Simulation summary

* Ba2 La1 Nb1 O6 in R-3, Ti-for-Nb substitution (Ti_{Nb}), on 1 of 4 sublattice sites: r2SCAN meta-GGA cell spin magnetic moment 1 μ_B, highest spin magnetic moment among all atomic sites 0.131 μ_B
* Co1 Ru1 Ta1 Ti1 in Pmmm, W-for-Ta substitution (W_{Ta}), on 1 of 8 sublattice sites: TM (remark: doubtful: it includes the strain energy of another functional's geometry) substitution energy E_sub 1.0 eV
* KP2BiSe6 in P21, neutral Se-on-Bi antisite, 40-atom cell, from the pure elements: HSE06 hybrid DFT defect formation energy 2.4 eV
* V1 W1 in Pm-3m, neutral vacant W site (Va_{W}), 32-atom simulation cell, W-rich chemical potentials: HSE06 hybrid DFT (remark: doubtful: it includes the strain energy of another functional's geometry) defect formation energy 4.0 eV
* In2 Rb2 S1 Se3 in Pm: QSGW calculated band gap 2.6 eV
* Ge8 Si1 Sn3 in Pmm2, In-for-Sn substitution (In_{Sn}) (next to 2 Si and 2 Sn), on 1 of 12 sublattice sites: r2SCAN meta-GGA substitution energy E_sub 0.0 eV
* Cl6 Cs1 In1 Mn1 in P312: PBEsol+DMFT largest long-lived d-shell local moment in the paramagnetic state 4.873 μ_B, maximum short-time (τ = 0) d-shell moment 4.886 μ_B
* α-Ga2O3 in R-3c: rMS-RPBEl (remark: doubtful: it includes the strain energy of another functional's geometry) ΔHf -1.7 eV per atom; vs experiment: Ga2O3 (C2/m): formation enthalpy = -1089.8 kJ/mol (298 K)
* L12 TiIr3 in Pm-3m, Lu substituting for Ti, 1 in 8: DFT (PBEsol) substitution energy E_sub 1.2 eV
* ordered In0.75Ga0.25Se in Cm, atomically thin sheet, 2-layer stack: HSE06+D3(BJ) (remark: doubtful) electron affinity χ 4.1 eV
* O8 Sn3 Sr2(110) slab in C2/m, 5.6 Å thin film: HSE06 hybrid DFT calculated band gap 3.6 eV
* Ag1 F1 in P6_3/mmc, neutral F self-interstitial (F_{i}), 36-atom supercell: HSE06 hybrid DFT (remark: doubtful: the run may have ended in a false, metastable or unconverged electronic or spin state) calculated widest band gap in the vicinity of the Fermi level 1.494 eV; vs experiment: undoped Ag1 F1 (phase not stated): band gap = 2.8 eV (single crystal, indirect)
* Al5 As4 Ga1 Sb2 in P3m1, neutral vacant Sb site (Va_{Sb}) (site 1 of 2), 48-atom supercell, referenced to the pure elements: MACE-MPA-0 (machine-learned potential) defect formation energy 2.2 eV
* O2 Sr1 in Cmcm, Sc-for-Sr substitution (Sc_{Sr}), on 1 of 16 sublattice sites: DFT (PBEsol) a 5.162 Å, b lattice parameter 7.819 Å, c-axis lattice parameter 4.835 Å, avg. dopant–NN distance (8 neighbors) 2.291 Å, change in average atomic volume -4.458 %
* Al3 Nb1 Rh2, (110)-oriented film, ≈8-Å-thick layer with the outermost Al substituted by Ti, indices in the ordered crystal's lattice basis: r2SCAN meta-GGA density of states N(E) averaged over approximately EF ± 0.2 eV 0.631 states/eV per atom
* Ge1 O8 Ti3 in P2, neutral vacant Ti site (Va_{Ti}) (site 1 of 3), 24-atom supercell, referenced to the pure elements: SevenNet-l3i5 (machine-learned potential) defect formation energy 14.4 eV